Simulation summary

calcium tin oxide CaSnO3 [P21/c, monoclinic], nitrogen dopant on an oxygen site (N_O) (next to 1 Sn), 1-in-24 replacement by r²SCAN => M_tot per cell 1 μB, largest local magnetic moment (spin contribution) 0.726 μB
zirconium titanium chromium nitride Zr2Ti2CrN5 [I4mm, tetragonal], neutral missing titanium atom (v_Ti) (site 1 of 2), 50 atoms/cell by HLE17 (remark: not the ground state; doubtful) => M_tot per cell 15.6 μB
2H-CuAlO2, iron dopant on a copper site (Fe_Cu), 1-in-8 replacement by HLE17 => M_tot per cell 2.991 μB, largest local magnetic moment (spin contribution) 2.977 μB
In8PAs3Sb4 [Pm, monoclinic], neutral missing antimony atom (v_Sb) (site 4 of 4), 32 atoms/cell by r2SCAN+D3(BJ)-ATM (remark: doubtful) => M_tot per cell 0.398 μB, largest local magnetic moment (spin contribution) 0.046 μB
barium bismuth iodide Ba4BiI5 [Immm, orthorhombic], neutral missing barium atom (v_Ba) (7-fold site), 30 atoms/cell by r²SCAN => M_tot per cell 2 μB
post-perovskite MgGeO3, niobium dopant on a germanium site (Nb_Ge), 1-in-6 replacement by LDA => M_tot per cell 0.958 μB, largest local magnetic moment (spin contribution) 0.592 μB
KTiF2Cl2 [P4/mmm], Na substituting for K, 1 in 4 by HISS => M_tot per cell 4 μB, largest local magnetic moment (spin contribution) 0.785 μB
KAcSeTe [R3m, rhombohedral], chlorine dopant on a selenium site (Cl_Se), 1-in-7 replacement by r²SCAN (remark: doubtful) => M_tot per cell 0.204 μB, largest local magnetic moment (spin contribution) 0.013 μB
Na2SiTeO6 [R3, rhombohedral], neutral missing tellurium atom (v_Te), 40 atoms/cell by r²SCAN (remark: doubtful: two programs disagree under PBEsol) => M_tot per cell 6 μB
lanthanum cobalt hydride LaCoH6 [R-3m, rhombohedral], zirconium dopant on a lanthanum site (Zr_La), 1-in-4 replacement by PBEsol (remark: doubtful) => M_tot per cell 0.333 μB, largest local magnetic moment (spin contribution) 0.064 μB
potassium barium thallium iodide KBa2TlI6 [R3, rhombohedral], neutral missing iodine atom (v_I) (site 1 of 2), 30 atoms/cell by PBEsol => M_tot per cell 1 μB, largest local magnetic moment (spin contribution) 0.174 μB
sphalerite-type CdSe, titanium dopant on a cadmium site (Ti_Cd), 1-in-16 replacement by GAM => M_tot per cell 1.927 μB, largest local magnetic moment (spin contribution) 1.538 μB